Calculated properties

Within TASK, a neutral vacancy on the oxygen sublattice (v_O) (site 4 of 6) in VNbTa2O10 [Amm2] (28-atom simulation cell) is found to have a total magnetic moment per cell of 1.994 μ_B and a max. atomic spin moment ms of 1.031 μ_B.
A slab model of the (001) surface of Ni2Mn (roughly 11 Å in thickness, a {100} face of the cubic parent, outermost manganese substituted with cobalt) was studied in r2SCAN (remark: doubtful), where its DOS near EF (about ±0.2 eV) equals 0.744 states/eV per atom.
Zr10Mo10BC14 [P1] was studied in HISS, where its DOS near EF (about ±0.4 eV) equals 0.360 states/eV per atom.
Substitutional cobalt on the platinum site (Co_Pt) in NiPtBa6 [P-31c] (1 out of 4) was studied in PET-OMat-S (machine-learned potential), where its energy of substitution equals 3.02 eV.